gallium(III) antimonide by PBE+D3(BJ) (remark: doubtful) -> VRH shear modulus G 8.05 GPa, VRH Young's modulus 22.89 GPa, elastic tensor component C11 70.60 GPa, elastic tensor component C12 38.51 GPa, elastic tensor component C44 4.87 GPa, Poisson's ratio νH in the Hill approximation 0.422; vs observed: shear modulus = 34 GPa (polycrystal, 298 K), Young's modulus = 88 GPa (zincblende, isotropic polycrystal average), C11 = 89.7 GPa (single crystal, 298 K, adiabatic), C12 = 40.33 GPa (single crystal, 293 K, ultrasonic), C44 = 43.16 GPa (single crystal, 298 K), Poisson's ratio = 0.3 (sphalerite)
Cu₂Co in P3̄m1, #164 by PET-OMat-S (machine-learned potential) -> VRH shear modulus G 62.18 GPa, VRH Young's modulus 164.7 GPa, elastic tensor component C11 273.6 GPa, elastic tensor component C12 123.1 GPa, elastic tensor component C13 86.14 GPa, elastic tensor component C33 274.2 GPa
Sn₄S₅TeSe₂ in Cm, #8 by DFT-PBE -> VRH shear modulus G 19.90 GPa, VRH Young's modulus 49.85 GPa, largest normal-mode wavenumber at the simulation cell's Brillouin-zone center 292.7 cm⁻¹, alloy formation enthalpy from the R3m parent compounds Sn₄S₅Se₃ and Sn₄S₅Te₃ 4.028 meV/atom, Poisson's ratio νH in the Hill approximation 0.253, longitudinal sound velocity vl (polycrystalline) 3.553 km s⁻¹
Hg₂TeSe in P4̄m2, #115 by r²SCAN+D3(BJ)-ATM (remark: doubtful) -> VRH shear modulus G 10.54 GPa, VRH Young's modulus 29.40 GPa, Poisson's ratio νH in the Hill approximation 0.395, longitudinal sound velocity vl (polycrystalline) 2.777 km s⁻¹, transverse sound velocity vt of the polycrystalline aggregate 1.157 km s⁻¹, Debye temperature (elastic) 122.7 K
ZnMgO₂ in P4̄m2, #115 by DFT (LDA) -> VRH shear modulus G 43.71 GPa, VRH Young's modulus 119.2 GPa, alloy formation enthalpy from the F4̄3m parent compounds ZnO and MgO -13.91 meV/atom
Al₃InO₆ in R3, #146 by DFT-PBEsol -> VRH shear modulus G 116.2 GPa, VRH Young's modulus 295.3 GPa, elastic tensor component C11 408.0 GPa, elastic tensor component C12 161.5 GPa
WAu₂S₄ in P4̄2m, #111 by MACE-MPA-0+D3(BJ) (machine-learned potential) -> VRH shear modulus G 15.85 GPa, VRH Young's modulus 40.93 GPa, elastic tensor component C11 104.5 GPa, elastic tensor component C12 31.33 GPa, elastic tensor component C13 14.97 GPa, elastic tensor component C33 28.02 GPa
Ta6CN2 in P-31m by PET-OMat-S (machine-learned potential) -> VRH shear modulus G 115.7 GPa, VRH Young's modulus 304.4 GPa, elastic tensor component C11 407.0 GPa, elastic tensor component C12 202.2 GPa, elastic tensor component C13 207.5 GPa, elastic tensor component C33 434.7 GPa